Compound; Method; Self-localisation energy [eV]; Hopping barrier [eV]; Photoionization energy of the trapped carrier [eV]
hole in rutile SnO2 under strains of +1.3% and +1.3%; PBEsol with a tuned U; 0.177; 0.398; 1.53